Simulation summary

We ran GGA-PBEsol on a (010) film of AgInTiS3 (about 8 Å thick (on the ordered crystal's own axes), with Li for the outermost In) and found that its ionization potential (IP) is 4.43 eV.
We ran HSE on the (110) surface of CsIF [I4/mmm] (6.2 Å film) and found that its ionization potential (IP) is 5.94 eV.
When the (110) surface of LaNiBi [F-43m] (9.4 Å film) is calculated with HSEsol, the ionization potential (IP) is 3.50 eV.
We ran LDA on monoclinic CdNaSbS3(110) [C2/c] (8.5 Å slab) and found that its ionization potential (IP) is 5.08 eV.